Simulation summary

Q: What does r²SCAN with spin-orbit coupling, self-consistent give for cubic GaMnIr2 (Fm-3m)?
A: The magnetic anisotropy constant K (r²SCAN, self-consistent) is 5.65 MJ/m³ and the self-consistent r2SCAN magnetic anisotropy energy per magnetic atom is 1.956 meV.

Q: What does r²SCAN+rVV10 give for rhombohedral MgPb6Ge7O21 (R-3)?
A: The density ρ is 7.03 g cm⁻³, the signed distance to the hull of all other phases (positive above) is -5 meV/atom and the energy of cohesion is 4.89 eV per atom.

Q: What does HSEsol give for trigonal InCs2H3 (P-3m1)?
A: The net spin moment is 0.00 μ_B/atom.

Task: estimate the r²SCAN+rVV10 result for monoclinic Th3O2Te3Cl2 (P21/m).
Answer: atomic volume 24.2 Å³/atom

Q: What does hybrid DFT (HSE06) give for orthorhombic Tl2GeTe3 (Pnma)?
A: The theoretical direct band gap is 0.89 eV.

Q: What does r²SCANh give for orthorhombic Ca2SrPN (Pnma)?
A: The theoretical bandgap energy is 1.88 eV.

Q: What does HSE06, on the structure from r²SCAN+rVV10, of the electrons alone, at long wavelengths give for Tl3VS4 (I-43m)?
A: The n (HSE06) is 2.670 and the birefringence Δn calculated with HSE06 is 0.000.

Task: estimate the r²SCAN+rVV10 result for rhombohedral V3MgO6 (R3).
Answer: ferromagnetic stabilization energy relative to the lowest competing magnetic order 26 meV per magnetic atom

Task: estimate the r²SCAN+rVV10 result for monoclinic Si2CN4 (C2).
Answer: net spin moment 0.00 μ_B/atom

Q: What does DFT (r2SCAN) give for orthorhombic Mn2NaO4 (Imma)?
A: The E_f is -2.02 eV per atom.

Task: estimate the hybrid DFT (HSE06) result for rhombohedral TaPbSrTlO6 (R3).
Answer: theoretical direct band gap 1.53 eV

Task: estimate the DFT (r2SCAN) result for hexagonal PbAgSr (P-6m2).
Answer: G 25 GPa and Young's modulus of elasticity 62 GPa

Q: What does DFT (PBE) give for orthorhombic MoWTe4 (Pmma) (compare: mixture)?
A: The DFT-PBE atomic volume is 28.09 Å³/atom and the formation energy (DFT-PBE) is -0.169 eV per atom.

Q: What does r²SCAN+rVV10 give for rhombohedral Bi4La2Te7F4 (R-3m)?
A: The atomic volume is 27.8 Å³/atom.

Task: estimate the r²SCAN+rVV10 with independent particles and HSE06's gap result for monoclinic Sn3Cs4I2Br10 (C2/m) (gap: HSE06, wavelength: 1550, thickness: 500).
Answer: polarization anisotropy of the absorption onset 0.13 eV, absorption coefficient at 1550 nm 10.63 per μm, maximum theoretical power conversion efficiency (PCE) of a solar absorber layer 500 nm thick 16.5 % and high-frequency dielectric constant ε∞ in the independent-particle approximation 8.02

Q: What does DFT (r2SCAN) give for Ni3Mo2Si Laves phase?
A: The density ρ is 9.11 g cm⁻³, the signed distance to the hull of all other phases (positive above) is -53 meV/atom, the energy of cohesion is 5.33 eV per atom and the N(EF) is 0.71 per eV per atom.

Q: What does DFT (r2SCAN) give for tetragonal Ni4Co2B3 (I4/mcm) (treated as non-magnetic)?
A: The compression modulus is 286 GPa.

Q: What does PBE+U give for MnTiO3 (R3c)?
A: The E_f is -2.86 eV per atom.
Experimentally, MnTiO3 (R-3) has a formation enthalpy of -1355.6 kJ/mol (298 K).

Q: What does hybrid DFT (HSE06) give for tetragonal ZnNaAs (P4/nmm)?
A: The theoretical direct band gap is 1.28 eV.

Q: What does DFT (PBE) give for rhombohedral LuKTe2 (R-3m)?
A: The atomic volume is 35.0 Å³/atom.

Task: estimate the r²SCAN+rVV10 result for monoclinic mercury(II) molybdate (C2/c).
Answer: E_f -1.61 eV per atom

Task: estimate the DFT (r2SCAN) result for orthorhombic Zn2Na2TeO6 (C2221).
Answer: net spin moment 0.00 μ_B/atom

Task: estimate the DFT (r2SCAN) result for tetragonal Li5CSe2 (I4/m).
Answer: net spin moment 0.00 μ_B/atom

Task: estimate the DFT (r2SCAN) result for rhombohedral Fe2YH3 (R-3m).
Answer: maximum on-site magnetic moment 3.20 μ_B, volume magnetization μ0M 0.97 T, absolute DOS spin polarization at EF 45 % and ferromagnetic stabilization energy relative to the lowest competing magnetic order 105 meV per magnetic atom